First-principles data

We ran HSE06 on the (100) Al2 As4 In3 P1 surface (No. 44) (4.1-Å-thick slab) and found that its average nearest-neighbor distance ⟨dNN⟩ is 2.454 angstrom, its slab thickness between the outermost nuclei is 2.921 angstrom and its min. internuclear distance is 2.284 angstrom.